Calculated properties

- SnSi3CGe3 in Pm, As substituting for Ge (next to 2 Si and 2 Sn), 16.7% As: PBEsol N(E) within ~0.4 eV of E_F 0.182 states/eV per atom
- Sr₂HfRuO₆ in I4/m: PBE magnetic moment per atom 0.20 μB/atom
- ordered BiSbSe₀.₅Te₂.₅ in P2/m, two-dimensional crystal, 2 layers thick: LDA ionization potential 4.96 eV
- CdSe₂O₅(001) in C2/c, 10.4 Å thick: PBEsol ionization potential 6.62 eV
- CuPt-ordered Ga2PAs in R3m, Si substituting for Ga (next to 1 As and 3 P), 25% Si: HSE06 calculated E_LUMO − E_HOMO 0.000 eV
- NiAs-type vanadium phosphide(101̄0), 8.0 Å thick: WC electron work function 4.81 eV
- VW₃Ge₂Si₆ in C2/m: r²SCAN N(E) within ~0.4 eV of E_F 0.244 states/eV per atom
- antimony telluride in R3̄m, two-dimensional crystal, 3 layers thick: PBE+D3(BJ) conduction band minimum below the vacuum level 4.29 eV
- ordered Mg₀.₅Cd₀.₅Se(112̄0) in R3m, 6.5 Å thick: PBE+D3(BJ) conduction band minimum below the vacuum level 3.78 eV
- Mg₄SnPbO₈ in F4̄3m: PBE formation energy per atom -2.10 eV/atom
- Ga₃As₂N in I4̄m2: PBEsol formation energy per atom -0.16 eV/atom
- Li₁₆Nb₂N₈O in R3̄, neutral lithium vacancy (V_Li) (next to 5 Li, 3 N and 1 O), pure-element reservoirs, 27-atom supercell: MACE-MPA-0 (machine-learned potential) formation energy 1.34 eV